bare Mo(110) versus α-cristobalite SiO2(101) with 4.9 single silanols per nm², initial uptake of MoOCl4 with no inhibitor, precursor partial pressure 10 Pa / transition-state theory on r²SCAN+rVV10 (no better than guessing on published processes) (remark: this method missed its lab check on sticking probabilities; first steps on ideal surfaces, not a film's selectivity; this approach missed its lab check on selectivity; uptake on Mo(110) may be too high; uptake on hydroxylated cristobalite may be too low) / log10 of the uptake rate on Mo(110) over that on hydroxylated cristobalite (400 °C) 3.1 / log10 of the uptake rate on Mo(110) over that on hydroxylated cristobalite (550 °C) 3.2